{"compound": "strontium ruthenium manganese oxide (Sr2RuMnO6)", "space_group": "I4/m", "method": "mBEEF", "remark": "not the ground state; doubtful: the run may have ended in a false, metastable or unconverged electronic or spin state", "total magnetic moment per atom [μ_B/atom]": 0.31}
{"compound": "alpha-bismuth ferrite", "observed": "BiFeO3 (perovskite): saturation moment per atom = 0.01 μB (in a saturating field, 5 K, weak ferromagnetism of canted antiferromagnet, epitaxial film, SQUID magnetometry)", "method": "r2SCAN+rVV10", "total magnetic moment per atom [μ_B/atom]": 0.00}
{"compound": "intermetallic Fe2Mn3Pt", "space_group": "P-3m1", "method": "revTPSS", "total magnetic moment per atom [μ_B/atom]": 1.84}
{"compound": "lanthanum manganese palladium nitride (La4MnPdN4)", "space_group": "Cmmm", "method": "PBEsol", "total magnetic moment per atom [μ_B/atom]": 0.35}
{"compound": "barium magnesium chromium oxide (Ba4MgCr5O15)", "space_group": "P2/m", "method": "r²SCAN", "total magnetic moment per atom [μ_B/atom]": 0.40}
{"compound": "Ca3FeNb2O9", "space_group": "P-3m1", "method": "r²SCAN", "total magnetic moment per atom [μ_B/atom]": 0.27}
{"compound": "intermetallic VMnIrCo", "space_group": "Pmmm", "method": "N12", "total magnetic moment per atom [μ_B/atom]": 0.30}
{"compound": "iron aluminum silicide (Fe3Al2Si)", "space_group": "P-3m1", "method": "r²SCAN", "total magnetic moment per atom [μ_B/atom]": 0.18}
{"compound": "Mn5Si2", "space_group": "C2/m", "method": "r²SCAN", "remark": "doubtful", "total magnetic moment per atom [μ_B/atom]": 0.30}
{"compound": "Sn2VMo2S10", "space_group": "P-3m1", "method": "HSE06", "total magnetic moment per atom [μ_B/atom]": 0.09}
{"compound": "intermetallic Au5Co", "space_group": "Cmmm", "system": "in the Ir5Co lattice", "method": "r²SCAN", "total magnetic moment per atom [μ_B/atom]": 0.30}
{"compound": "cadmium manganese silicide (CdMnSi)", "space_group": "P4/nmm", "method": "r²SCAN", "total magnetic moment per atom [μ_B/atom]": 0.00}
{"compound": "half-Heusler MnNiSb", "observed": "saturation moment per atom = 1.28 μB (C1b)", "method": "PBEsol", "total magnetic moment per atom [μ_B/atom]": 1.33}
{"compound": "CoNiSn", "space_group": "F-43m", "method": "PBEsol+SOC", "remark": "not the ground state", "total magnetic moment per atom [μ_B/atom]": 0.49}
{"compound": "lead chromium tungsten oxide (Pb2CrWO6)", "space_group": "Fm-3m", "system": "+1.6% strain along [110], no Poisson relaxation", "method": "HSE06", "total magnetic moment per atom [μ_B/atom]": 0.20}
{"compound": "cesium manganese bromide (CsMnBr3)", "space_group": "P63/mmc", "system": "(0001)-plane biaxial strain: +2%", "method": "HSE06", "remark": "not the ground state", "total magnetic moment per atom [μ_B/atom]": 1.00}
{"compound": "silver chromium thiophosphate (AgCrP2S6)", "space_group": "P2/c", "method": "HSE06", "remark": "not the ground state", "total magnetic moment per atom [μ_B/atom]": 0.30}
{"compound": "DyInCu3Au", "space_group": "Cm", "system": "on the lattice of DyAgCu3Au", "method": "PBEsol", "total magnetic moment per atom [μ_B/atom]": 0.81}
{"compound": "nickel (Ni)", "space_group": "Fm-3m", "observed": "saturation moment per atom = 0.62 μB (ground state)", "method": "PBEsol", "total magnetic moment per atom [μ_B/atom]": 0.60}
{"compound": "titanium zirconium vanadium telluride (TiZrVTe6)", "space_group": "Cm", "system": "in the HfZrVTe6 lattice", "method": "rVV10", "total magnetic moment per atom [μ_B/atom]": 0.18}
{"compound": "intermetallic Ru5Ni2Sn4", "space_group": "P3m1", "method": "PBEsol", "total magnetic moment per atom [μ_B/atom]": 0.09}
{"compound": "barium silver nickel antimonide (Ba2AgNiSb2)", "space_group": "P-6m2", "method": "HSE06", "total magnetic moment per atom [μ_B/atom]": 0.01}
{"compound": "MnCo8Pt2Pd", "space_group": "Amm2", "method": "HSE06", "total magnetic moment per atom [μ_B/atom]": 1.78}
{"compound": "intermetallic W2MoNi", "space_group": "Fm-3m", "system": "in the Ti2MoNi lattice", "method": "HSE06", "total magnetic moment per atom [μ_B/atom]": 0.00}
{"compound": "intermetallic HfCo5", "space_group": "F-43m", "method": "HSE06", "total magnetic moment per atom [μ_B/atom]": 1.34}
{"compound": "samarium zinc silicide (Sm2ZnSi)", "space_group": "P4/mmm", "method": "LDA", "total magnetic moment per atom [μ_B/atom]": 2.91}
{"compound": "calcium uranium silicide (CaUSi4)", "space_group": "Pmma", "method": "r²SCAN", "remark": "not the ground state", "total magnetic moment per atom [μ_B/atom]": 0.37}
{"compound": "Zr2Pr2O5S2", "space_group": "I4/mmm", "system": "(001)-plane biaxial strain: -1.5%", "method": "PBEsol", "total magnetic moment per atom [μ_B/atom]": 0.36}
{"compound": "intermetallic Ti2Cu3", "space_group": "I4/mmm", "system": "(001)-plane biaxial strain: +1%", "method": "vdW-DF-cx", "remark": "doubtful: the smearing may have much effect on the result", "total magnetic moment per atom [μ_B/atom]": 0.00}
{"compound": "intermetallic LuCo", "space_group": "R-3m", "method": "PBEsol", "total magnetic moment per atom [μ_B/atom]": 0.26}
{"compound": "lanthanum iridium cobalt oxide (LaIrCoO6)", "space_group": "P312", "system": "pressurized to 4 GPa", "method": "r²SCAN", "total magnetic moment per atom [μ_B/atom]": 0.33}
{"compound": "intermetallic Hf5Mn4Co", "space_group": "P4/mmm", "method": "PBEsol", "total magnetic moment per atom [μ_B/atom]": 0.19}